First-principles data

We ran rev-vdW-DF2 on Ni(CH2CHCH2)(CH2CCH2) adsorbed on Ni-terminated δ-Ni2Si(100) (axes b < a < c) precovered with 8.6 SiCl per nm² (1.05 nm² of surface per periodic cell) (remark: the surface itself rearranges; the layer rearranges into a lower form than its reference; an adsorbed state may be short-lived) and found that its max. Ni-C bond length (adsorbate) is 2.18 angstrom and its max. C-C bond length (adsorbate) is 1.43 angstrom.